Computed values

PBEsol gives the (10-10) surface of NaGeSb in P63mc (3.5 Å film) an average nearest-neighbor distance of 2.728 angstrom, a vertical distance between the film's topmost and bottommost nuclei of 3.710 angstrom and a smallest interatomic separation of 2.601 angstrom. EAM (force field) gives TaW2Mo4 in Cm a Voigt–Reuss–Hill shear modulus of 121.4 GPa, a Young's modulus (Voigt–Reuss–Hill average) of 317.4 GPa, a polycrystalline Poisson's ratio ν (Hill average) of 0.307, a polycrystalline longitudinal sound velocity of 5.628 km s⁻¹, a transverse sound velocity v_t of the polycrystalline aggregate of 2.968 km s⁻¹ and an elastic Debye temperature θ_D of 391.6 K.